Computed values

We ran r2SCAN+SOC on holes in monoclinic SiSeS in C2/m and found that its Seebeck coefficient at 300 K and a carrier concentration of 1e+18 cm⁻³ is 620 μV K⁻¹, its Seebeck coefficient at 300 K and a carrier concentration of 1e+19 cm⁻³ is 422 μV K⁻¹, its Seebeck coefficient at 300 K and a carrier concentration of 1e+20 cm⁻³ is 230 μV K⁻¹ and its Seebeck coefficient at 300 K and a carrier concentration of 1e+21 cm⁻³ is 72 μV K⁻¹. When holes in SnSiF6 in Fm-3m is calculated with r2SCAN+SOC, the Seebeck coefficient at 300 K and a carrier concentration of 1e+18 cm⁻³ is 771 μV K⁻¹, the Seebeck coefficient at 300 K and a carrier concentration of 1e+19 cm⁻³ is 573 μV K⁻¹, the Seebeck coefficient at 300 K and a carrier concentration of 1e+20 cm⁻³ is 374 μV K⁻¹ and the Seebeck coefficient at 300 K and a carrier concentration of 1e+21 cm⁻³ is 174 μV K⁻¹. We ran HSE06+SOC on holes in orthorhombic ZnSeO3 in Pnma and found that its Seebeck coefficient at 300 K and a carrier concentration of 1e+18 cm⁻³ is 650 μV K⁻¹, its Seebeck coefficient at 300 K and a carrier concentration of 1e+19 cm⁻³ is 452 μV K⁻¹, its Seebeck coefficient at 300 K and a carrier concentration of 1e+20 cm⁻³ is 259 μV K⁻¹ and its Seebeck coefficient at 300 K and a carrier concentration of 1e+21 cm⁻³ is 102 μV K⁻¹. When conduction-band electrons in tetragonal Cu2BeSnSe4 in I-4 is calculated with r2SCAN+SOC (remark: The undoped crystal's own electrons and holes change the coefficient by 10 μV/K or more up to 10¹⁸ per cm³ at 600 K and up to 10¹⁹ at 900 K, and the second set's often at heavier doping and lower temperature too. Those values hang on the gap, and on giving electrons and holes the same relaxation time. r2SCAN usually makes a gap too narrow. HSE06 gives these bands a gap of 1.12 eV), the Seebeck coefficient at 300 K and a carrier concentration of 1e+18 cm⁻³ is -251 μV K⁻¹, the Seebeck coefficient at 300 K and a carrier concentration of 1e+19 cm⁻³ is -145 μV K⁻¹, the Seebeck coefficient at 300 K and a carrier concentration of 1e+20 cm⁻³ is -72 μV K⁻¹ and the Seebeck coefficient at 300 K and a carrier concentration of 1e+21 cm⁻³ is -22 μV K⁻¹.